[DFT-r2SCAN] amorphous In-Ga-Zn oxide (In:Ga:Zn = 10:1:1), O atom (bonded to 3 In; 3.26 Å from the defect) at an O vacancy (charge +2; the missing O was bonded to 4 In; nearest metals In at 2.3 Å, In at 2.5 Å, In at 2.5 Å, In at 3.1 Å and In at 3.6 Å) (remark: such values missed their lab check; a learned potential made the glass): quadrupole coupling C_Q of ¹⁷O = 5.27 MHz, field-gradient asymmetry η = 0.45
[HSE06 on r²SCAN geometries] amorphous indium-zinc oxide (5:1 In:Zn), O atom (of a hydroxyl; neighbours In at 2.18 Å (which has 6 O), In at 2.19 Å (5 O), In at 2.32 Å (6 O); H at 0.983 Å; 0.98 Å from the defect) at interstitial H (charge +1; as a hydroxyl; nearest metals Zn at 2.3 Å, In at 2.4 Å, In at 2.4 Å, In at 2.6 Å and In at 3.7 Å) (remark: such values missed their lab check; a learned potential made the glass): quadrupole coupling C_Q of ¹⁷O = -4.39 MHz, field-gradient asymmetry η = 0.58
[LAK on r²SCAN geometries] amorphous mixed oxide of indium, gallium and zinc in the atomic proportions 1:1:4, O atom (bonded to 1 In, 1 Ga and 1 Zn; 3.64 Å from the defect) at interstitial H (charge +1; as a hydroxyl; nearest metals Zn at 2.4 Å, In at 2.5 Å, Zn at 2.5 Å, In at 2.6 Å and Zn at 2.7 Å) (remark: such values missed their lab check; a learned potential made the glass; includes a lasting rearrangement of the glass): quadrupole coupling C_Q of ¹⁷O = 2.26 MHz
[HSE06 on r²SCAN geometries] amorphous indium-zinc oxide (1:3 In:Zn), O atom (bonded to 4 Zn; 2.91 Å from the defect) at an O vacancy holding one H (charge -1; as H on metal; the missing O was bonded to 2 In and 1 Zn; nearest metals Zn at 1.9 Å, In at 2.1 Å, In at 2.2 Å, Zn at 2.6 Å and Zn at 2.9 Å) (remark: such values missed their lab check; a learned potential made the glass; it may ionize in a larger cell; metals trap two of the electrons, and in HSE06 such forms are almost never as stable as charge +1): quadrupole coupling C_Q of ¹⁷O = -2.79 MHz
[DFT-r2SCAN] amorphous In-Ga oxide (In:Ga = 3:1), O atom (bonded to 3 In; 2.93 Å from the defect) at an O vacancy holding two H (charge +2; as one H on metal and a hydroxyl; the missing O was bonded to 3 In and 1 Ga; nearest metals In at 2.1 Å, Ga at 2.2 Å, In at 2.2 Å, In at 2.5 Å and In at 3.4 Å) (remark: such values missed their lab check; a learned potential made the glass): quadrupole coupling C_Q of ¹⁷O = 5.39 MHz, field-gradient asymmetry η = 0.25
[DFT-r2SCAN] amorphous mixed oxide of indium, gallium and zinc in the atomic proportions 2:1:3, O atom (bonded to 2 In and 1 Zn; 3.75 Å from the defect) at an O vacancy holding two H (charge +2; as one H on metal and a hydroxyl; the missing O was bonded to 4 In; nearest metals In at 2.2 Å, In at 2.2 Å, In at 2.5 Å, Zn at 3.0 Å and In at 3.1 Å) (remark: such values missed their lab check; a learned potential made the glass; includes a lasting rearrangement of the glass): quadrupole coupling C_Q of ¹⁷O = -3.72 MHz, field-gradient asymmetry η = 0.76
[DFT-r2SCAN] amorphous mixed oxide of indium, gallium and zinc in the atomic proportions 1:3:6, O atom (bonded to 1 Ga and 3 Zn; to 1 In, 1 Ga and 2 Zn without the defect; 3.44 Å from the defect) at interstitial H (charge -1; as a hydroxyl; nearest metals Zn at 2.6 Å, Zn at 2.6 Å, Zn at 2.6 Å, Ga at 2.7 Å and Zn at 2.7 Å) (remark: such values missed their lab check; a learned potential made the glass; metals trap two of the electrons, and in HSE06 such forms are almost never as stable as charge +1; includes a lasting rearrangement of the glass): quadrupole coupling C_Q of ¹⁷O = -2.05 MHz, field-gradient asymmetry η = 0.81
[HSE06 on r²SCAN geometries] amorphous mixed oxide of indium, gallium and zinc in the atomic proportions 3:2:1, O atom (bonded to 2 In, 1 Ga and 1 Zn at 1.91 to 2.37 Å), defect-free, melt-quenched sample 7 (remark: such values missed their lab check; a learned potential made the glass): quadrupole coupling C_Q of ¹⁷O = -3.17 MHz
[LAK on r²SCAN geometries] amorphous mixed oxide of indium, gallium and zinc in the atomic proportions 5:1:3, O atom (bonded to 3 In and 1 Zn; 2.77 Å from the defect) at two interstitial H from a split H2 (charge 0; as one H on metal and a hydroxyl; the metals nearest to either H are Zn at 1.7 Å, Zn at 2.0 Å, In at 2.5 Å, In at 2.6 Å and In at 2.6 Å) (remark: such values missed their lab check; a learned potential made the glass): quadrupole coupling C_Q of ¹⁷O = -1.51 MHz
[DFT-r2SCAN] amorphous In-Ga oxide (In:Ga = 2:1), O atom (bonded to 2 In and 1 Ga at 1.80 to 2.11 Å), defect-free, quenched sample 6 (remark: such values missed their lab check; a learned potential made the glass): quadrupole coupling C_Q of ¹⁷O = 5.67 MHz, field-gradient asymmetry η = 0.38
[LAK on r²SCAN geometries] amorphous In-Ga oxide (In:Ga = 1:2), O atom (bonded to 2 Ga; 1.63 Å from the defect) at interstitial H (charge +1; as a hydroxyl; nearest metals Ga at 2.2 Å, Ga at 2.4 Å, Ga at 2.7 Å, Ga at 2.7 Å and Ga at 2.8 Å) (remark: such values missed their lab check; a learned potential made the glass; includes a lasting rearrangement of the glass): quadrupole coupling C_Q of ¹⁷O = -5.12 MHz
[LAK on r²SCAN geometries] amorphous In₂O₃ (a-In₂O₃), O atom (bonded to 4 In; 3.34 Å from the defect) at interstitial H (charge -1; as a hydroxyl; nearest metals In at 2.4 Å, In at 2.5 Å, In at 2.7 Å, In at 2.9 Å and In at 2.9 Å) (remark: such values missed their lab check; a learned potential made the glass; it may ionize in a larger cell; metals trap two of the electrons, and in HSE06 such forms are almost never as stable as charge +1; includes a lasting rearrangement of the glass): quadrupole coupling C_Q of ¹⁷O = 1.81 MHz